Simulation summary

SrCoIn2 (space group No. 63) was studied in DFT (r2SCAN), where its mass density equals 6.656 g/cm^3, its average nearest-neighbor distance ⟨d_NN⟩ equals 2.775 Å, its lattice constant a equals 4.343 Å, its length of lattice vector b equals 11.31 Å, its unit-cell parameter c equals 7.641 Å and its mean Co–neighbor distance (9 nearest neighbors) equals 2.887 Å.

TaAsS (space group No. 14) was studied in DFT (PBEsol), where its mass density equals 8.948 g/cm^3, its average nearest-neighbor distance ⟨d_NN⟩ equals 2.507 Å, its lattice constant a equals 6.231 Å, its length of lattice vector b equals 6.475 Å, its unit-cell parameter c equals 5.312 Å and its conventional-cell β equals 94.33 deg.

Within DFT (r2SCAN), MgSeF (space group No. 12) is found to have a mass density of 3.501 g/cm^3, an average nearest-neighbor distance ⟨d_NN⟩ of 2.122 Å, a lattice constant a of 10.47 Å, a length of lattice vector b of 3.579 Å, a unit-cell parameter c of 6.356 Å and a conventional-cell β of 103.0 deg.

Within DFT (r2SCAN), Mg3Sc2 (space group No. 166) is found to have a mass density of 2.277 g/cm^3, an average nearest-neighbor distance ⟨d_NN⟩ of 3.210 Å, a lattice constant a of 3.220 Å, a unit-cell parameter c of 39.67 Å and an average of the 12 shortest interatomic distances from the Sc site of 3.228 Å.

Within DFT (r2SCAN), Ta5WCN5 (space group No. 156) is found to have a mass density of 15.03 g/cm^3, an average nearest-neighbor distance ⟨d_NN⟩ of 2.198 Å, a lattice constant a of 2.944 Å, a unit-cell parameter c of 17.23 Å and an average of the 6 shortest interatomic distances from the W site of 2.189 Å.

Within DFT (r2SCAN), HgZn7S6Se2 (space group No. 156) is found to have a mass density of 4.965 g/cm^3, an average nearest-neighbor distance ⟨d_NN⟩ of 2.359 Å, a lattice constant a of 3.894 Å, a unit-cell parameter c of 25.69 Å and an average of the 4 shortest interatomic distances from the Hg site of 2.521 Å.

ZrRu2Sn (space group No. 225) ((001) plane strained biaxially by +0.5%) was studied in DFT (r2SCAN), where its mass density equals 10.21 g/cm^3, its average nearest-neighbor distance ⟨d_NN⟩ equals 2.792 Å, its smallest first-neighbour distance of zirconium equals 2.792 Å, its longest Zr–X distance (X = first-shell neighbor) equals 2.792 Å and its strain along the (001) plane normal equals -0.355 %.

In3AlS6 (space group No. 8) was studied in r²SCAN+D3(BJ), where its mass density equals 4.178 g/cm^3, its average nearest-neighbor distance ⟨d_NN⟩ equals 2.429 Å, its lattice constant a equals 6.578 Å, its length of lattice vector b equals 3.760 Å, its unit-cell parameter c equals 18.24 Å and its conventional-cell β equals 96.68 deg.

NaLiS2 (space group No. 187) was studied in DFT (r2SCAN), where its mass density equals 1.924 g/cm^3, its average nearest-neighbor distance ⟨d_NN⟩ equals 2.483 Å, its lattice constant a equals 4.289 Å, its unit-cell parameter c equals 5.094 Å and its average distance from the S site to the atoms in its nearest-neighbour shell equals 2.176 Å.

Li2InGaSeTe3 (space group No. 1) (at 6 gigapascals) was studied in DFT (r2SCAN), where its mass density equals 6.092 g/cm^3, its average nearest-neighbor distance ⟨d_NN⟩ equals 2.580 Å and its average distance from the Li site to the atoms in its nearest-neighbour shell equals 2.811 Å.

Within DFT (r2SCAN), BaAg2Te2 (space group No. 139) is found to have a mass density of 6.856 g/cm^3, an average nearest-neighbor distance ⟨d_NN⟩ of 3.053 Å, a lattice constant a of 4.416 Å, a unit-cell parameter c of 15.11 Å and an average of the 4 shortest interatomic distances from the Te site of 2.904 Å.

Ba2SrTeS2 (space group No. 8) was studied in hybrid DFT (HSE06), where its mass density equals 4.448 g/cm^3, its average nearest-neighbor distance ⟨d_NN⟩ equals 3.175 Å, its lattice constant a equals 23.87 Å, its length of lattice vector b equals 4.586 Å, its unit-cell parameter c equals 8.018 Å and its conventional-cell β equals 109.5 deg.

Within DFT (r2SCAN), Sr2Ni2In5Sn (space group No. 5) is found to have a mass density of 6.715 g/cm^3, an average nearest-neighbor distance ⟨d_NN⟩ of 2.716 Å, a lattice constant a of 6.603 Å, a length of lattice vector b of 11.18 Å, a unit-cell parameter c of 6.605 Å and a conventional-cell β of 90.33 deg.

TaWNbRu (space group No. 216) was studied in DFT (PBEsol), where its mass density equals 14.64 g/cm^3, its average nearest-neighbor distance ⟨d_NN⟩ equals 2.740 Å, its lattice constant a equals 6.328 Å and its average of the 8 shortest interatomic distances from the Nb site equals 2.740 Å.

BaAg2Sn (space group No. 166) was studied in DFT (r2SCAN), where its mass density equals 6.849 g/cm^3, its average nearest-neighbor distance ⟨d_NN⟩ equals 2.976 Å, its lattice constant a equals 4.854 Å, its unit-cell parameter c equals 16.82 Å and its average of the 10 shortest interatomic distances from the Ag site equals 3.172 Å.

Si3GeC6 (space group No. 8) was studied in hybrid DFT (HSE06), where its mass density equals 3.798 g/cm^3, its average nearest-neighbor distance ⟨d_NN⟩ equals 1.731 Å, its lattice constant a equals 15.62 Å, its length of lattice vector b equals 3.027 Å, its unit-cell parameter c equals 4.410 Å and its conventional-cell β equals 106.3 deg.

LiY2O3H (space group No. 71) was studied in DFT (PBEsol), where its mass density equals 5.475 g/cm^3, its average nearest-neighbor distance ⟨d_NN⟩ equals 1.979 Å, its lattice constant a equals 3.320 Å, its length of lattice vector b equals 3.552 Å, its unit-cell parameter c equals 12.03 Å and its average of the 9 shortest interatomic distances from the Y site equals 2.406 Å.

Zr4LiZn3 (space group P4/mmm) was studied in DFT (r2SCAN), where its mass density equals 6.375 g/cm^3, its average nearest-neighbor distance ⟨d_NN⟩ equals 2.870 Å, its lattice constant a equals 3.310 Å, its unit-cell parameter c equals 13.50 Å and its average of the 8 shortest interatomic distances from the Li site equals 2.909 Å.

RbCdYBr6 (space group P312) was studied in DFT (r2SCAN), where its mass density equals 3.709 g/cm^3, its average nearest-neighbor distance ⟨d_NN⟩ equals 2.867 Å, its lattice constant a equals 7.228 Å, its unit-cell parameter c equals 7.580 Å and its average of the 6 shortest interatomic distances from the Y site equals 2.806 Å.

Ag5In (space group P2/m) was studied in DFT (r2SCAN), where its mass density equals 10.05 g/cm^3 and its mean In–neighbor distance (12 nearest neighbors) equals 2.954 Å.

Within r²SCAN+rVV10, Sn2GeS5Se (space group No. 156) is found to have a mass density of 4.503 g/cm^3, an average nearest-neighbor distance ⟨d_NN⟩ of 2.540 Å, a lattice constant a of 3.610 Å, a unit-cell parameter c of 17.95 Å and an average of the 6 shortest interatomic distances from the Ge site of 2.472 Å.

Fr2AgCl5 (space group No. 123) was studied in DFT (PBEsol), where its mass density equals 4.525 g/cm^3, its average nearest-neighbor distance ⟨d_NN⟩ equals 2.730 Å, its lattice constant a equals 7.189 Å, its unit-cell parameter c equals 5.192 Å and its average of the 6 shortest interatomic distances from the Ag site equals 2.473 Å.

Ca4P2ClI (space group No. 166) was studied in DFT (r2SCAN), where its mass density equals 2.895 g/cm^3, its average nearest-neighbor distance ⟨d_NN⟩ equals 2.935 Å, its lattice constant a equals 4.243 Å, its unit-cell parameter c equals 42.45 Å and its average of the 6 shortest interatomic distances from the P site equals 2.833 Å.

Within DFT (r2SCAN), BaCdPb (space group No. 194) is found to have a mass density of 7.075 g/cm^3, an average nearest-neighbor distance ⟨d_NN⟩ of 3.210 Å, a lattice constant a of 5.056 Å, a unit-cell parameter c of 9.689 Å and an average of the 3 shortest interatomic distances from the Pb site of 2.919 Å.

Within DFT (r2SCAN), W3Al5 (space group No. 47) is found to have a mass density of 9.474 g/cm^3, an average nearest-neighbor distance ⟨d_NN⟩ of 2.667 Å, a lattice constant a of 3.507 Å, a length of lattice vector b of 4.222 Å, a unit-cell parameter c of 8.127 Å and an average of the 12 shortest interatomic distances from the W site of 2.790 Å.

Within DFT (r2SCAN), Mg3Cd2O5 (space group No. 166) is found to have a mass density of 5.802 g/cm^3, an average nearest-neighbor distance ⟨d_NN⟩ of 2.170 Å, a lattice constant a of 3.102 Å, a unit-cell parameter c of 38.91 Å and an average of the 6 shortest interatomic distances from the Cd site of 2.338 Å.

In5GaSb6 (space group No. 157) was studied in DFT (r2SCAN), where its mass density equals 5.582 g/cm^3, its average nearest-neighbor distance ⟨d_NN⟩ equals 2.762 Å, its lattice constant a equals 7.918 Å, its unit-cell parameter c equals 7.530 Å and its average of the 4 shortest interatomic distances from the Sb site equals 2.809 Å.

FrCs3Br4 (space group No. 65) was studied in hybrid DFT (HSE06), where its mass density equals 3.873 g/cm^3, its average nearest-neighbor distance ⟨d_NN⟩ equals 3.681 Å, its lattice constant a equals 10.45 Å, its length of lattice vector b equals 14.78 Å, its unit-cell parameter c equals 5.225 Å and its average of the 6 shortest interatomic distances from the Cs site equals 3.686 Å.

Within DFT (r2SCAN), KNa2BiO4 (space group No. 121) is found to have a mass density of 4.424 g/cm^3, an average nearest-neighbor distance ⟨d_NN⟩ of 2.179 Å, a lattice constant a of 5.988 Å, a unit-cell parameter c of 7.496 Å and an average of the 4 shortest interatomic distances from the Bi site of 2.012 Å.

CsOsF6 (space group R-3m) was studied in hybrid DFT (HSE06), where its mass density equals 4.575 g/cm^3, its average nearest-neighbor distance ⟨d_NN⟩ equals 2.045 Å, its lattice constant a equals 8.153 Å, its unit-cell parameter c equals 8.268 Å and its average of the 6 shortest interatomic distances from the Os site equals 1.880 Å.

Within DFT (r2SCAN), Ga2AlSb3 (space group C222) is found to have a mass density of 5.064 g/cm^3, an average nearest-neighbor distance ⟨d_NN⟩ of 2.660 Å, a lattice constant a of 6.149 Å, a length of lattice vector b of 18.45 Å, a unit-cell parameter c of 6.149 Å and an average of the 4 shortest interatomic distances from the Sb site of 2.662 Å.

Mg4CuAg3Sb4 (space group P-43m) was studied in DFT (r2SCAN), where its mass density equals 6.069 g/cm^3, its average nearest-neighbor distance ⟨d_NN⟩ equals 2.730 Å, its lattice constant a equals 6.429 Å, its mean Ag–neighbor distance (8 nearest neighbors) equals 2.811 Å and its mean Cu–neighbor distance (8 nearest neighbors) equals 2.707 Å.